formula, functional, remark, E_m of the substitutional Pt–Cu vacancy pair along [001] [eV], E_m of the substitutional Pt–Cu vacancy pair along [1-30] [eV], "E_m(Pt_i) along [001], interstitial or interstitialcy [eV]", "E_m(Pt_i) along [1-30], interstitial or interstitialcy [eV]"
diffusion of Pt along the fcc Cu Σ5 (310)[001] symmetric tilt GB, GGA-PBEsol, the same calculation in r2SCAN missed its lab check, 0.94, 1.11, 1.11, 1.24